Au2AgCu2In2 (C2/m) by PET-OMAD-S (machine-learned potential) -> bulk modulus 94 GPa
ZrTaMo6 (Amm2) by r2SCAN meta-GGA -> bulk modulus 233 GPa